* beta-ZrF<sub>4</sub> (100), ligand transfer F* + Hhfac → hfac* + HF, which hands hfac to a top Zr atom (originally bonded to 6 F), cell area 1.54 nm²: ωB97M-V//r²SCAN+rVV10 (remark: not checked against measurements) E<sub>ads</sub> of the reactant prior to reaction (more negative = stronger binding) -1.42 eV, net reaction energy including product desorption, relative to the separated reactants -0.67 eV, reaction energy before product desorption, relative to the separated reactants -1.22 eV, desorption energy of the product molecule 0.55 eV
* Sc/F co-substituted polar orthorhombic ZrO<sub>2</sub>, Sc at 6.25% of the cation sublattice and F at 3.12% of the anion sublattice, stress-free, single Zr<sub>30</sub>Sc<sub>2</sub>O<sub>62</sub>F<sub>2</sub> special quasirandom structure, collective polarization reversal through the nonpolar tetragonal intermediate: r²SCAN+rVV10 average relative displacement of anions and cations on polarization reversal 0.567 angstrom, path-averaged dynamical charge of the anion -1.90 e
* amorphous Al2O3 on amorphous SiO2, Al atom (bonded to 4 O at 1.75 to 1.85 Å; 3.6 Å from the defect's centre; 1.5 Å into the amorphous Al2O3 from the interface) at interstitial H (charge +1; 4.0 Å into the amorphous Al2O3 from the interface) in a stack: HSE06 ΔSCF (remark: atoms' shifts narrowly missed their lab check; one small model of the interface; the frozen core made Al's shifts 12% off in test molecules) Al 2p core-level shift with respect to the mean binding energy in the interior of a-Al<sub>2</sub>O<sub>3</sub> without the defect 1.17 eV
* gas-phase DEA reaction RuFCl2 + e⁻ → RuCl2⁻ + F: r²SCAN-D4//ωB97X-D3(BJ) (remark: not checked against measurements) thermochemical threshold at 0 K 1.23 eV